additional copper atom in the amorphous Al3O3N matrix, E_F = E_CBM − E_g/2 | DFT-r2SCAN (remark: not checked against measurements; a learned potential made the glass) | stable charge state q: 1 e
additional copper atom in the amorphous Y2Si2O7 matrix, E_F = E_CBM − E_g/2 | DD-PBE0 on r²SCAN geometries (remark: not checked against measurements; a learned potential made the glass) | stable charge state q: 1 e
additional sodium atom in the amorphous Ta2O5 matrix, E_F = E_CBM − E_g/2 | r²SCAN+rVV10 on r²SCAN geometries (remark: not checked against measurements; a learned potential made the glass) | stable charge state q: 1 e
an extra Mo atom in hydrogenated amorphous silicon carbonitride (SiCN:H) with 39% H, Fermi level at mid-gap | HSE06 on r²SCAN geometries (remark: not checked against measurements; the glass is a bond-switching model; no lower charge was tried) | stable charge state q: 0.00 e
Si (space group Fd-3m, cubic), La interstitial at the interstitial-type Frank partial dislocation, Burgers vector 1/3⟨111⟩, line along ⟨110⟩, fault plane (111), core structure: 5/7 ring, with every atom fourfold, one defect per 15.4 Å of line | HSE06 on r²SCAN geometries (remark: not checked against measurements) | stable q (core site, E_F − E_V = E_g/2): 1 e | equilibrium charge state q in the bulk for E_F = E_VBM + E_g/2: 1 e | +1/0 charge-state transition energy at the dislocation core, referenced to the bulk valence band edge: 0.73 eV | +3/+1 charge-state transition energy in the bulk crystal, away from the dislocation, referenced to the bulk valence band edge: 0.13 eV | +1/0 charge-state transition energy in the bulk crystal, away from the dislocation, referenced to the bulk valence band edge: 0.67 eV | 0/-1 charge-state transition energy in the bulk crystal, away from the dislocation, referenced to the bulk valence band edge: 1.00 eV
SiC (space group P63mc), Ga on Si's site at the C core of the basal 90° Shockley partial, 4H polytype, Burgers vector 1/3⟨1-100⟩, line along ⟨11-20⟩, glide plane (0001), core structure: glide set, with the double-period reconstruction, one defect per 12.3 Å of line | HSE06 on r²SCAN geometries (remark: not checked against measurements) | stable q (core site, E_F − E_V = E_g/2): -1 e | equilibrium charge state q in the bulk for E_F = E_VBM + E_g/2: -1 e | 0/-1 charge-state transition energy at the dislocation core, referenced to the bulk valence band edge: 0.62 eV | 0/-1 charge-state transition energy in the bulk crystal, away from the dislocation, referenced to the bulk valence band edge: 0.17 eV
additional germanium atom in the amorphous SiO2 matrix, E_F = E_CBM − E_g/2 | PBEsol on r²SCAN geometries (remark: not checked against measurements; a learned potential made the glass; no lower charge was tried) | stable charge state q: 0.00 e
additional copper atom in the amorphous SiO2 matrix, E_F = E_CBM − E_g/2 | PBEsol on r²SCAN geometries (remark: not checked against measurements; a learned potential made the glass) | stable charge state q: 1 e
additional zinc atom in the amorphous Si3N4 matrix, E_F = E_CBM − E_g/2 | HSE06 on r²SCAN geometries (remark: not checked against measurements; a learned potential made the glass; no lower charge was tried; the guest binds to a flaw of the glass in some cells) | stable charge state q: 0.00 e
InP (space group F-43m), Be on In's site at the P core of the 90° Shockley partial, Burgers vector 1/6⟨112⟩, line along ⟨110⟩, glide plane (111), core structure: glide set, with the double-period reconstruction, one defect per 16.7 Å of line | HSE06 on r²SCAN geometries (remark: not checked against measurements) | stable q (core site, E_F − E_V = E_g/2): -1 e | equilibrium charge state q in the bulk for E_F = E_VBM + E_g/2: -1 e
an extra Ru atom in organosilicate glass (SiCOH) with CH2 as a quarter of its bridges, Fermi level at mid-gap | DD-PBE0 on r²SCAN geometries (remark: not checked against measurements; the glass is a bond-switching model) | stable charge state q: 1 e
additional sodium atom in the amorphous Ta3N5 matrix, E_F = E_CBM − E_g/2 | DFT-r2SCAN (remark: not checked against measurements; a learned potential made the glass) | stable charge state q: 1 e
one excess Na atom in hydrogenated a-SiCN at 21 at.% H, E_F = E_CBM − E_g/2 | r²SCAN+rVV10 on r²SCAN geometries (remark: not checked against measurements; the glass is a bond-switching model; the cell was lower at charge 0, which isn't counted; the guest binds to a flaw of the glass in some cells) | stable charge state q: 1 e
interstitial K atom in amorphous SiOC with 9% C and no H, E_F = E_CBM − E_g/2 | DD-PBE0 on r²SCAN geometries (remark: not checked against measurements; the glass is a bond-switching model) | stable charge state q: 1 e
extra Al atom in porous organosilicate dielectric (SiCOH) with 2 CH3 : 3 Si, E_F = E_CBM − E_g/2 | DFT-r2SCAN (remark: not checked against measurements; the glass is a bond-switching model) | stable charge state q: 1 e
an extra K atom in hydrogenated amorphous silicon carbonitride (SiCN:H) with 21% H, Fermi level at mid-gap | HSE06 on r²SCAN geometries (remark: not checked against measurements; the glass is a bond-switching model; the guest binds to a flaw of the glass in some cells) | stable charge state q: 1 e